Computed values

At the r²SCAN level, barium palladium arsenide (Ba₂Pd₅As₄) [#69] shows a volume-specific absorption cross-section σ_abs/V of a small sphere in H₂O (400–700 nm) of 21 μm²/μm³ and a volume-specific absorption cross-section σ_abs/V of a small sphere in H₂O (700–1350 nm) of 8.9 μm²/μm³.
At the r2SCAN+rVV10 level, HgInZrI6 [P312] shows a density-of-states mass of conduction electrons of 3.5 m_e, a 300 K effective density of conduction-band states N_C of 1.7e+20 cm⁻³, an energy separation to the next conduction band of the same spin of 0.58 eV, a m_h of 5.9 m_e, an effective hole mass for density of states calculations of 10 m_e and an effective density of states in the valence band at 300 K of 8.2e+20 cm⁻³.
At the r2SCAN+rVV10 level, C₁₆H₈O₃ [#2] shows an avg. Bader vol. (C) of 10.2 Å^3, an avg. Bader vol. (H) of 6.4 Å^3 and an avg. Bader vol. (O) of 17.8 Å^3.
At the r²SCAN level, the Sr-Al compound Sr₈Al [#139] shows a Sr 4d PDOS at E_F (states/eV/Sr atom) of 0.63 and an Al 3p PDOS at E_F (states/eV/Al atom) of 0.90.